Compound; Case; Method; Remark; Minimum energy thermochemically required for the reaction at 0 K [eV]
gas-phase DEA reaction Mo(O)H2 + e⁻ → Mo(O)H⁻ + H; -; ωB97M-V//ωB97X-D3(BJ); "not checked against measurements; a ground state's spin is unsure"; 1.79
the gas-phase ion-pair formation e⁻ + SnCl3(acac) → SnCl2(acac)⁺ + Cl⁻ + e⁻; acac: acetylacetonato; PBE0-D3(BJ)//ωB97X-D3(BJ); not checked against measurements; 6.53
gas-phase DEA reaction NbO2Br + e⁻ → NbOBr⁻ + O; -; ωB97M-V//ωB97X-D3(BJ); not checked against measurements; 4.89
reaction TiO(g) + e⁻ → Ti⁺(g) + O⁻(g) + e⁻; -; CCSD(T)//ωB97X-D3(BJ); "not checked against measurements; some of this molecule's thresholds have a large triples correction"; 12.51
gas-phase dissociative electron attachment e⁻ + InCl2(NMe2) → InCl2 + NMe2⁻; -; B2GP-PLYP-D3(BJ)//ωB97X-D3(BJ); not checked against measurements; 1.94
electron-impact ion-pair formation from gas-phase FeH(CO) producing FeH⁻ and CO⁺; -; B2GP-PLYP-D3(BJ)//ωB97X-D3(BJ); "not checked against measurements; spin-contaminated"; 15.11
gas-phase reaction e + MoSCl2 → MoSCl + Cl⁺ + 2e; -; ωB97M-V//ωB97X-D3(BJ); not checked against measurements; 17.09
dissociation of an isolated ReOF molecule into ReF and O⁻ upon capture of a free electron; -; B2GP-PLYP-D3(BJ)//ωB97X-D3(BJ); "not checked against measurements; a ground state's spin is unsure"; 5.44
gas-phase DEA reaction GeCl2(CO) + e⁻ → GeCl(CO)⁻ + Cl; -; B2GP-PLYP-D3(BJ)//ωB97X-D3(BJ); not checked against measurements; 2.22
the gas-phase dissociative electron attachment e⁻ + NEt3 → CH3CH2N(CH2CH2)CH2CH3⁻ + H; parent molecule: triethylamine; r2SCAN-D4//ωB97X-D3(BJ); not checked against measurements; 3.89
dissociation of an isolated CF2I molecule into CF2 and I⁻ upon capture of a free electron; -; B2GP-PLYP-D3(BJ)//ωB97X-D3(BJ); not checked against measurements; -2.09
gas-phase ion-pair formation e⁻ + SnMe2(NH2) → SnMe(NH2)⁺ + CH3⁻ + e⁻; -; ωB97M-V//ωB97X-D3(BJ); not checked against measurements; 9.19
polar dissociation of an isolated AsI2 molecule to AsI⁺ and I⁻ by electron impact; -; ωB97M-V//ωB97X-D3(BJ); not checked against measurements; 7.38
gas-phase dissociative electron attachment e⁻ + MoMeCl2 → MoCl2⁻ + CH3; -; ωB97M-V//ωB97X-D3(BJ); not checked against measurements; 0.11
the gas-phase dissociative ionization e⁻ + OF2 → OF + F⁺ + 2 e⁻; -; ωB97M-V//ωB97X-D3(BJ); not checked against measurements; 19.08
gas-phase DEA reaction WSCl2 + e⁻ → WSCl⁻ + Cl; -; B2GP-PLYP-D3(BJ)//ωB97X-D3(BJ); "not checked against measurements; a ground state's spin is unsure"; 2.53
polar dissociation of an isolated CHFBrI molecule to CHFBr⁺ and I⁻ by electron impact; -; PBE0-D3(BJ)//ωB97X-D3(BJ); not checked against measurements; 7.46
gas-phase reaction e + C2F3Cl → C2F3 + Cl⁺ + 2e; parent molecule: chlorotrifluoroethylene; ωB97M-V//ωB97X-D3(BJ); -; 17.21
gas-phase DEA reaction MoOBr4 + e⁻ → MoOBr3⁻ + Br; -; CCSD(T)//ωB97X-D3(BJ); "not checked against measurements; some of this molecule's thresholds have a large triples correction"; -1.87
dissociation of an isolated ClO3F molecule into ClO3 and F⁻ upon capture of a free electron; -; ωB97M-V//ωB97X-D3(BJ); not checked against measurements; -0.59
polar dissociation of an isolated HfCl2Br2 molecule to HfCl2Br⁺ and Br⁻ by electron impact; -; CCSD(T)//ωB97X-D3(BJ); not checked against measurements; 8.97
gas-phase reaction e + AcOH → CH2C(O)OH + H⁺ + 2e; parent molecule: acetic acid; CCSD(T)//ωB97X-D3(BJ); -; 17.80
F-atom loss on electron ionization of gaseous Si(CF3)F2 (products: Si(CF3)F⁺ + F + 2 e⁻); -; r2SCAN-D4//ωB97X-D3(BJ); not checked against measurements; 14.73
gas-phase dissociative electron attachment e⁻ + Rh(OMe)3 → Rh(OMe)2⁻ (rearranged) + OCH3; -; B2GP-PLYP-D3(BJ)//ωB97X-D3(BJ); not checked against measurements; 0.69